Calculated properties

rutile titanium(IV) oxide (space group P42/mnm), v_Ti, charge -1, spin 1/2, about C1 symmetry, nucleus: Ti with 6 O at 1.80 to 2.37 Å, 3.23 Å from the atom with the most spin by DFT-HSE06 (remark: this charge is never the stable one; the state is in doubt) => isotropic HFCC of titanium-47 0.28 MHz, dipolar hyperfine constant T for ⁴⁷Ti (A∥ = a_iso + 2T) -0.37 MHz, C_Q(⁴⁷Ti) 30.6 MHz, η_Q 0.66, N↑ − N↓ in the atom's Voronoi cell 0.000 electrons, N_p↑ − N_p↓ in the atom's PAW sphere 0.001 electrons